DFT results

compound	space group	method	remark	bulk modulus [GPa]
TiFe3CoAu	R3m	PBEsol	doubtful	200
Mn$_{2}$FeAl	F$\bar{4}$3m, no. 216	PBEsol	doubtful	175
Ta$_{2}$NbN$_{3}$	P6$_{3}$/mmc, no. 194	PET-MAD-S 1.6 (machine-learned potential)	-	281
RbCdBiF6	P312	PBEsol	-	23
PtAu$_{2}$Cu$_{9}$	P$\bar{3}$m1, no. 164	PBEsol	-	181
B$_{2}$PAs	I$\bar{4}$2d, no. 122	PBEsol	-	155
BaAuZn$_{2}$	R3m, no. 160	PBEsol	-	49
In$_{5}$AlSb$_{5}$As	P3m1, no. 156	PBEsol	-	46
Ni3Sb	I4/mmm	HSE06	-	187
CaLaInSn	F-43m	PBEsol	-	47
GeSiS$_{4}$	I$\bar{4}$, no. 82	PET-MAD-S 1.6 (machine-learned potential)	-	27
Cu$_{2}$AuBiSe$_{4}$	I$\bar{4}$2m, no. 121	PBEsol	-	67